Calculated properties

When a Ga atom (bonded to 4 O and 1 H; to 5 O without the defect; 2.10 Å from the defect) at an O vacancy holding one H (charge +1; as H on metal; the missing O was bonded to 2 Ga and 2 Zn; nearest metals Ga at 1.8 Å, Ga at 2.1 Å, Zn at 2.4 Å, Zn at 2.4 Å and Zn at 3.5 Å) in amorphous Ga-Zn-O with Ga:Zn = 1:1 is calculated with HSE06 on r2SCAN geometries (remark: such values missed their lab check; a learned potential made the glass; the sign means little, as η is near 1), the quadrupole coupling C_Q of ⁷¹Ga is -35.7 MHz. We ran HSE06 on r2SCAN geometries on a Ga atom (neighbours O at 1.81, 1.85 and 1.93 Å; H at 1.57 Å; nearest metal Ga at 3.08 Å; 1.57 Å from the defect) at an O vacancy holding one H (charge -1; as H on metal; the missing O was bonded to 2 Ga and 1 Zn; nearest metals Zn at 1.6 Å, Ga at 1.7 Å, Ga at 1.9 Å, Ga at 3.2 Å and Ga at 3.2 Å) in amorphous In-Ga-Zn oxide (In:Ga:Zn = 1:4:1) (remark: such values missed their lab check; a learned potential made the glass; metals trap two of the electrons, and in HSE06 such forms are almost never as stable as charge +1) and found that its quadrupole coupling C_Q of ⁷¹Ga is 29.3 MHz and its field-gradient asymmetry η is 0.27. When a Ga atom (bonded to 4 O; 3.50 Å from the defect) at interstitial H (charge -1; as H on metal; nearest metals Ga at 1.5 Å, Ga at 2.7 Å, Ga at 2.9 Å, In at 3.2 Å and Ga at 3.3 Å) in amorphous In-Ga-O with In:Ga = 1:5 is calculated with LAK on r2SCAN geometries (remark: such values missed their lab check; a learned potential made the glass; usually not the lowest form at this charge; includes a lasting rearrangement of the glass), the quadrupole coupling C_Q of ⁷¹Ga is 22.1 MHz. We ran HSE06 on r2SCAN geometries on a Ga atom (bonded to 5 O; to 4 O without the defect; 3.21 Å from the defect) at an O vacancy with one H 2.6 Å away (charge -1; as H on metal; the missing O was bonded to 1 In, 1 Ga and 1 Zn; the metals nearest to the vacant site are In at 1.5 Å, Ga at 1.6 Å, Ga at 2.6 Å, Ga at 3.5 Å and Ga at 3.6 Å) in amorphous InGaZnO4 (remark: such values missed their lab check; a learned potential made the glass; the structure isn't a minimum in HSE06; metals trap two of the electrons, and in HSE06 such forms are almost never as stable as charge +1) and found that its quadrupole coupling C_Q of ⁷¹Ga is 13.1 MHz. When a Ga atom (neighbours O at 1.85, 1.87 and 1.92 Å; H at 1.60 Å; nearest metal Ga at 2.80 Å; 1.6 Å from the defect) at an O vacancy holding one H (charge -1; as H on metal; the missing O was bonded to 3 Ga; nearest metals Ga at 1.5 Å, Ga at 1.5 Å, Ga at 1.8 Å, Ga at 3.3 Å and Ga at 3.5 Å) in amorphous Ga-Zn-O with Ga:Zn = 5:1 is calculated with LAK on r2SCAN geometries (remark: such values missed their lab check; a learned potential made the glass; metals trap two of the electrons), the quadrupole coupling C_Q of ⁷¹Ga is -25.0 MHz and the field-gradient asymmetry η is 0.51. When a Ga atom (bonded to 6 O at 1.90 to 2.21 Å) in amorphous In-Ga oxide (In:Ga = 2:1) (defect-free, quenched sample 6) is calculated with r2SCAN (remark: such values missed their lab check; a learned potential made the glass), the quadrupole coupling C_Q of ⁷¹Ga is 16.5 MHz and the field-gradient asymmetry η is 0.31. We ran LAK on r2SCAN geometries on a Ga atom (bonded to 5 O; 3.67 Å from the defect) at an O vacancy holding one H (charge -1; as H on metal; the missing O was bonded to 3 In and 1 Zn; nearest metals In at 1.6 Å, In at 2.0 Å, Zn at 2.1 Å, In at 2.7 Å and In at 3.4 Å) in amorphous oxide with a metal composition of In:Ga:Zn = 5:1:3 (remark: such values missed their lab check; a learned potential made the glass; it may ionize in a larger cell; metals trap two of the electrons, and in HSE06 such forms are almost never as stable as charge +1) and found that its quadrupole coupling C_Q of ⁷¹Ga is -25.0 MHz. When a Ga atom (bonded to 4 O; 3.66 Å from the defect) at an O vacancy holding one H (charge +1; as H on metal; the missing O was bonded to 1 In and 2 Ga; nearest metals Ga at 1.6 Å, Ga at 2.8 Å, In at 2.8 Å, In at 2.9 Å and Zn at 3.2 Å) in amorphous In-Ga-Zn oxide (In:Ga:Zn = 1:2:1) is calculated with r2SCAN (remark: such values missed their lab check; a learned potential made the glass), the quadrupole coupling C_Q of ⁷¹Ga is 14.9 MHz and the field-gradient asymmetry η is 0.73. When a Ga atom (bonded to 5 O; to 4 O without the defect; 2.67 Å from the defect) at interstitial H (charge +1; as a hydroxyl; nearest metals Ga at 2.2 Å, Ga at 2.4 Å, Ga at 2.7 Å, Ga at 2.7 Å and Ga at 2.8 Å) in amorphous In-Ga-O with In:Ga = 1:2 is calculated with LAK on r2SCAN geometries (remark: such values missed their lab check; a learned potential made the glass; includes a lasting rearrangement of the glass), the quadrupole coupling C_Q of ⁷¹Ga is 25.8 MHz. When a Ga atom (bonded to 4 O; to 5 O without the defect; 2.21 Å from the defect) at an O vacancy holding one H (charge +1; as H on metal; the missing O was bonded to 3 Ga; nearest metals Ga at 1.9 Å, Ga at 2.2 Å, Ga at 2.2 Å, Ga at 3.2 Å and Ga at 3.4 Å) in amorphous Ga2O3 is calculated with HSE06 on r2SCAN geometries (remark: such values missed their lab check; a learned potential made the glass), the quadrupole coupling C_Q of ⁷¹Ga is -32.2 MHz. We ran HSE06 on r2SCAN geometries on a Ga atom (bonded to 4 O; 3.10 Å from the defect) at an O vacancy with one H 2.9 Å away (charge -1; as H on metal; the missing O was bonded to 2 In, 1 Ga and 1 Zn; the metals nearest to the vacant site are Ga at 1.6 Å, In at 1.9 Å, Zn at 2.3 Å, In at 2.3 Å and Zn at 3.0 Å) in amorphous oxide with a metal composition of In:Ga:Zn = 2:1:1 (remark: such values missed their lab check; a learned potential made the glass; it may ionize in a larger cell; metals trap two of the electrons, and in HSE06 such forms are almost never as stable as charge +1) and found that its quadrupole coupling C_Q of ⁷¹Ga is 13.7 MHz. When a Ga atom (neighbours O at 1.82, 1.89 and 1.93 Å; H at 1.56 Å; nearest metal Ga at 2.88 Å; 1.56 Å from the defect) at an O vacancy with one H 3.0 Å away (charge +1; as H on metal; the missing O was bonded to 2 In and 2 Ga; the metals nearest to the vacant site are In at 2.2 Å, Ga at 2.4 Å, Ga at 2.4 Å, In at 2.8 Å and Ga at 3.4 Å) in amorphous In-Ga oxide (In:Ga = 1:1) is calculated with r2SCAN (remark: such values missed their lab check; a learned potential made the glass), the quadrupole coupling C_Q of ⁷¹Ga is 26.1 MHz and the field-gradient asymmetry η is 0.86. When a Ga atom (bonded to 5 O at 1.87 to 2.11 Å) in amorphous In-Ga-Zn oxide (In:Ga:Zn = 3:2:1) (defect-free, quenched sample 7) is calculated with r2SCAN (remark: such values missed their lab check; a learned potential made the glass), the quadrupole coupling C_Q of ⁷¹Ga is -10.7 MHz and the field-gradient asymmetry η is 0.77. When a Ga atom (bonded to 4 O at 1.81 to 1.86 Å) (the lower in coupling of 2 such) in amorphous Ga-Zn-O with Ga:Zn = 2:1 (defect-free, quenched sample 5) is calculated with r2SCAN (remark: such values missed their lab check; a learned potential made the glass), the quadrupole coupling C_Q of ⁷¹Ga is -16.2 MHz and the field-gradient asymmetry η is 0.52. We ran LAK on r2SCAN geometries on a Ga atom (with a share of the trapped electrons; neighbours O at 1.84, 1.86 and 1.94 Å; nearest metal Zn at 2.65 Å; 1.41 Å from the defect) at an O vacancy (charge 0; the missing O was bonded to 1 In, 1 Ga and 2 Zn; nearest metals Ga at 1.4 Å, Zn at 1.6 Å, Zn at 1.7 Å, In at 2.7 Å and Zn at 3.3 Å) in amorphous oxide with a metal composition of In:Ga:Zn = 5:1:6 (remark: such values missed their lab check; a learned potential made the glass) and found that its quadrupole coupling C_Q of ⁷¹Ga is 11.9 MHz and its field-gradient asymmetry η is 0.61. We ran r2SCAN on a Ga atom (with a share of the trapped electrons; neighbours O at 1.92, 1.94 and 2.04 Å; nearest metal In at 2.76 Å; 1.43 Å from the defect) at an O vacancy with one H 2.8 Å away (charge -1; as H on metal; the missing O was bonded to 3 In and 1 Ga; the metals nearest to the vacant site are Ga at 1.4 Å, In at 2.0 Å, In at 2.5 Å, In at 3.6 Å and Ga at 3.9 Å) in amorphous oxide with a metal composition of In:Ga:Zn = 3:1:1 (remark: such values missed their lab check; a learned potential made the glass; metals trap two of the electrons, and in HSE06 such forms are almost never as stable as charge +1; the sign means little, as η is near 1) and found that its quadrupole coupling C_Q of ⁷¹Ga is 23.9 MHz and its field-gradient asymmetry η is 0.86. When a Ga atom (bonded to 4 O; 2.98 Å from the defect) (the lower in coupling of 2 such) at interstitial H (charge -1; as H on metal; nearest metals Zn at 1.6 Å, Zn at 1.7 Å, Zn at 2.7 Å, Zn at 2.9 Å and Zn at 3.0 Å) in amorphous Ga-Zn-O with Ga:Zn = 1:5 is calculated with LAK on r2SCAN geometries (remark: such values missed their lab check; a learned potential made the glass; usually not the lowest form at this charge; includes a lasting rearrangement of the glass), the quadrupole coupling C_Q of ⁷¹Ga is 6.6 MHz. When a Ga atom (bonded to 4 O; 3.38 Å from the defect) at an O vacancy (charge 0; the missing O was bonded to 2 In and 1 Zn; nearest metals In at 2.0 Å, Zn at 2.3 Å, In at 2.6 Å, Zn at 2.6 Å and In at 3.0 Å) in amorphous In-Ga-Zn oxide (In:Ga:Zn = 2:1:3) is calculated with HSE06 on r2SCAN geometries (remark: such values missed their lab check; a learned potential made the glass; it may ionize in a larger cell), the quadrupole coupling C_Q of ⁷¹Ga is 19.5 MHz. When a Ga atom (bonded to 5 O; to 4 O without the defect; 3.36 Å from the defect) at interstitial H (charge -1; as a hydroxyl; nearest metals Zn at 2.5 Å, In at 2.6 Å, In at 2.8 Å, In at 2.9 Å and In at 3.3 Å) in amorphous oxide with a metal composition of In:Ga:Zn = 10:1:1 is calculated with LAK on r2SCAN geometries (remark: such values missed their lab check; a learned potential made the glass; it may ionize in a larger cell; metals trap two of the electrons, and in HSE06 such forms are almost never as stable as charge +1), the quadrupole coupling C_Q of ⁷¹Ga is -12.2 MHz. When a Ga atom (bonded to 5 O; 3.72 Å from the defect) at an O vacancy (charge 0; the missing O was bonded to 2 Ga and 2 Zn; nearest metals Zn at 1.5 Å, Ga at 1.5 Å, Zn at 2.3 Å, Ga at 2.3 Å and Ga at 3.5 Å) in amorphous oxide with a metal composition of In:Ga:Zn = 1:3:2 is calculated with r2SCAN (remark: such values missed their lab check; a learned potential made the glass), the quadrupole coupling C_Q of ⁷¹Ga is -16.5 MHz and the field-gradient asymmetry η is 0.18. When a Ga atom (neighbours O at 1.86, 1.86, 1.91 and 2.11 Å; H at 1.63 Å; nearest metal Zn at 2.97 Å; 1.63 Å from the defect) at an O vacancy holding one H (charge -1; as H on metal; the missing O was bonded to 1 In, 2 Ga and 1 Zn; nearest metals Ga at 1.6 Å, Ga at 1.8 Å, Zn at 2.5 Å, In at 2.8 Å and Ga at 3.3 Å) in amorphous oxide with a metal composition of In:Ga:Zn = 2:3:1 is calculated with LAK on r2SCAN geometries (remark: such values missed their lab check; a learned potential made the glass; metals trap two of the electrons, and in HSE06 such forms are almost never as stable as charge +1), the quadrupole coupling C_Q of ⁷¹Ga is -11.8 MHz and the field-gradient asymmetry η is 0.51.